Calculated properties

HgZnSSe (Pmm2), Cl substituting for Se, 1 in 8
functional: PET-OMat-S+D3(BJ) (machine-learned potential)
substitution energy: -0.6 eV

Hg3Mg5 (P6_3/mcm), aluminum substituting for mercury, substituted fraction x = 1/12
functional: MACE-MPA-0 (machine-learned potential)
substitution energy: 0.7 eV

silicon (P-1), substitutional phosphorus impurity (site 2 of 4), substituted fraction x = 1/32
functional: DFT (PBE)
substitution energy: 0.5 eV

rock-salt NaF (Fm-3m), Cd substituting for Na, 1 in 16
functional: vdW-DF2
remark: doubtful: it includes the strain energy of another functional's geometry
substitution energy: 3.8 eV

lithium fluoride (I4/mmm), cadmium substituting for lithium, doped at 1 in 16, biaxially strained by +0.5% in the (001) plane
functional: SevenNet-0 (machine-learned potential)
substitution energy: 4.7 eV

AlCdTi4C2 (P-6m2), zinc substituting for aluminum, substituted fraction x = 1/4
functional: DFT (PBE)
substitution energy: 0.7 eV

Si3GeO8 (P1), gallium substituting for silicon (site 1 of 3), substituted fraction x = 1/6
functional: DFT (PBE)
substitution energy: 5.6 eV

HfTe2 (Fd-3m), In substituting for Hf, 1 in 16
functional: r²SCAN+rVV10
remark: doubtful: it includes the strain energy of another functional's geometry
substitution energy: 2.4 eV

TlAlS2 (P6_3/mmc), indium substituting for aluminum, substituted fraction x = 1/8
functional: DFT (PBEsol)
substitution energy: 1.5 eV

SiGe (P3m1), boron substituting for silicon (site 3 of 6), substituted fraction x = 1/18
functional: DFT-LDA
substitution energy: 0.7 eV

corundum-type indium oxide, molybdenum substituting for indium, substituted fraction x = 1/12
functional: DFT (PBE)
substitution energy: 0.7 eV

calcium magnesium metasilicate diopside, copper substituting for magnesium, substituted fraction x = 1/4
functional: SevenNet-0+D3(BJ) (machine-learned potential)
substitution energy: 5.7 eV

Ga3PAs2 (P3m1), carbon substituting for phosphorus, in-plane biaxial strain of +0.5%, (0001) orientation (pseudocubic {111}), 1-in-4 substitution
functional: r2SCAN meta-GGA
remark: doubtful: it includes the strain energy of another functional's geometry
substitution energy: 3.5 eV

PtLiF6 (R-3), antimony substituting for platinum, substituted fraction x = 1/4
functional: DFT (PBE)
substitution energy: -6.5 eV

InB2AlP4 (Amm2), tin substituting for aluminum (site 1 of 2), substituted fraction x = 1/4
functional: r2SCAN meta-GGA
substitution energy: 2.5 eV

Zn2Al3 (C2/m), In substituting for Zn, 1 in 14
functional: PET-OMat-S (machine-learned potential)
substitution energy: 0.6 eV

zinc hexafluorostannate (Pm), hafnium substituting for tin, substituted fraction x = 1/4
functional: PET-OMat-S (machine-learned potential)
remark: doubtful: it relaxed to a cell whose proportions differ from the given one's by over 8%
substitution energy: -7.5 eV

vysotskite (PdS) (P42/m), As substituting for S, 1 in 16
functional: SCAN
remark: doubtful: it includes the strain energy of another functional's geometry
substitution energy: 1.2 eV

beta-silicon carbide, aluminum substituting for silicon, substituted fraction x = 1/27
functional: DFT (PBEsol)
substitution energy: 1.9 eV

Ti3ZrN4 (Pm-3m), vanadium substituting for zirconium, substituted fraction x = 1/4
functional: DFT (PBEsol)
substitution energy: 0.9 eV

Al3Ga2P5 (Cm), zinc substituting for gallium, substituted fraction x = 1/6
functional: DFT (PBEsol)
substitution energy: 1.1 eV

Al6Co5Ru (P4/mmm), manganese substituting for cobalt (site 1 of 3), substituted fraction x = 1/10
functional: DFT-LDA
remark: doubtful: it includes the strain energy of another functional's geometry
substitution energy: 1.3 eV

TaNb2TiC4 (P2/m), tungsten substituting for tantalum, substituted fraction x = 1/4
functional: PET-OMat-S (machine-learned potential)
substitution energy: 1.6 eV

InGaN2 (Cm), C substituting for N (site 6 of 6), 1 in 18
functional: PW91
remark: doubtful: it includes the strain energy of another functional's geometry
substitution energy: 3.0 eV

SnTiS3Se (P3m1), antimony substituting for sulfur (site 1 of 3), doped at 1 in 12, biaxially strained by +1.6% in the (0001) plane
functional: optB88-vdW
remark: doubtful: it includes the strain energy of another functional's geometry
substitution energy: 2.2 eV

Li3LaCSe (Cm), P substituting for Se, 1 in 4
functional: vdW-DF-cx
remark: doubtful: it includes the strain energy of another functional's geometry
substitution energy: 1.9 eV

BiSb2Te3 (P3m1), Cl substituting for Te (site 2 of 6), 1 in 18
functional: PBE+D3(BJ)
substitution energy: -0.3 eV

WReO6 (P4/mmm), V substituting for W, 1 in 4
functional: DFT (PBE)
remark: doubtful
substitution energy: 0.7 eV

IGZO (R3m), mercury substituting for gallium, substituted fraction x = 1/4
functional: PBE+D3(BJ)
remark: doubtful: it includes the strain energy of another functional's geometry
substitution energy: 5.5 eV

AlGa3In2N6 (P3m1), carbon substituting for nitrogen (site 2 of 6), substituted fraction x = 1/18
functional: r2SCAN meta-GGA
substitution energy: 3.8 eV

zinc silicon nitride (R3m), bismuth substituting for zinc, substituted fraction x = 1/7
functional: rVV10
remark: doubtful: it includes the strain energy of another functional's geometry
substitution energy: 4.2 eV

Ge5Si7 (P3m1), Al substituting for Si (site 4 of 7), 1 in 21
functional: DFT (PBE)
substitution energy: 0.5 eV